Bi$_2$MgMnO$_6$ in P2$_1$/c, No. 14 by r²SCAN+U -> net magnetization 0.00 μB per atom
NpGe$_3$ in Pm-3m, No. 221 by DFT-r2SCAN -> net magnetization 0.00 μB per atom
Ca$_4$BiO(BO$_3$)$_3$ in Cm, No. 8 by r²SCAN+rVV10 -> net magnetization 0.00 μB per atom
La2Mn2Si2C in C2/m by DFT-r2SCAN -> net magnetization 0.00 μB per atom
BaAu in Pnma, No. 62 by r²SCAN+rVV10 -> net magnetization 0.00 μB per atom
Li$_6$Ag$_5$Cd in C2/m, No. 12 by DFT-r2SCAN -> net magnetization 0.00 μB per atom
AlAsO$_3$ in Pnma, No. 62 by rev-vdW-DF2 -> net magnetization 0.00 μB per atom
TaV2C in Cmcm by r²SCAN+rVV10 -> net magnetization 0.00 μB per atom
Pb$_7$BiZr$_8$O$_{24}$ in P1, No. 1 by B3LYP (remark: the magnetic order is undecided) -> net magnetization 0.03 μB per atom
Bi7V8WO32 in P1 by DFT-r2SCAN -> net magnetization 0.00 μB per atom
Al3SiCN3 in Pm by DFT-HSE06 -> net magnetization 0.00 μB per atom
Zn2SnSiN4 in Pmn21 by DFT-HSE06 -> net magnetization 0.00 μB per atom
In5As3Se3 in Pmm2 by DFT-HSE06 -> net magnetization 0.00 μB per atom
Ta$_2$MoOs in Fm-3m, No. 225 by DFT-r2SCAN -> net magnetization 0.00 μB per atom
CaBeSi$_2$N$_4$ in I-4, No. 82 by DFT-r2SCAN -> net magnetization 0.00 μB per atom
RbSc$_3$S$_4$ in P6$_3$/mmc, No. 194 by DFT-r2SCAN -> net magnetization 0.00 μB per atom
YCuGe in P6$_3$/mmc, No. 194 by DFT-r2SCAN -> net magnetization 0.00 μB per atom
ErCu4Au in F-43m by DFT-r2SCAN (remark: 4f moments left out) -> net magnetization 0.00 μB per atom
Mg2ZnO3 in P-3m1 by DFT-HSE06 -> net magnetization 0.00 μB per atom
La$_2$AuP$_2$O in C2/m, No. 12 by DFT-r2SCAN -> net magnetization 0.00 μB per atom
Mn$_5$Ga$_2$Si in Cmcm, No. 63 by DFT-r2SCAN (remark: the magnetic order is undecided) -> net magnetization 0.00 μB per atom
Sr$_3$SnCl$_8$ in I4/mmm, No. 139 by DFT-r2SCAN -> net magnetization 0.00 μB per atom
NdZnSbO in P4/nmm by DFT-HSE06 (remark: 4f moments left out) -> net magnetization 0.00 μB per atom
Cu$_2$GaS$_3$ in Cc, No. 9 by r²SCAN+rVV10 -> net magnetization 0.00 μB per atom
Fe9Co7 in Pm-3m by DFT-PBEsol -> net magnetization 2.25 μB per atom
Ba$_3$Au$_3$Zn$_2$ in Cmcm, No. 63 by DFT-PBEsol -> net magnetization 0.00 μB per atom
Mg$_8$Cd$_{15}$GeS$_{24}$ in P1, No. 1 by r²SCANh -> net magnetization 0.00 μB per atom
CuInSiSe$_4$ in I-4, No. 82 by r²SCAN+rVV10 -> net magnetization 0.00 μB per atom
ZnMn$_{11}$O$_{16}$ in C222, No. 21 by r²SCAN+U (remark: the magnetic order is undecided) -> net magnetization 0.18 μB per atom
CuScSeS in P3m1 by r²SCAN+rVV10 -> net magnetization 0.00 μB per atom
CoO$_2$ in C2/m, No. 12 by r²SCAN+U -> net magnetization 0.00 μB per atom
Li$_3$PdAu$_4$ in P4/mmm, No. 123 by DFT-r2SCAN -> net magnetization 0.00 μB per atom